Calculated properties

PbZr<sub>2</sub>C MAX phase, (0001) facet
functional: r2SCAN+rVV10
specific surface energy: 1.78 J/m²

orthorhombic Co₂FeTb₂ (Cmce)
functional: r2SCAN meta-GGA
volume per atom: 18.0 Å^3/atom